Simulation summary

compound	space group	case	theory	remark	defect formation enthalpy ΔHf [eV]
W5Ge4Si6	P1	neutral Ge vacancy (site 2 of 4), 30-atom cell, from the pure elements	DFT-PBE	doubtful: it includes the strain energy of another functional's geometry	1.3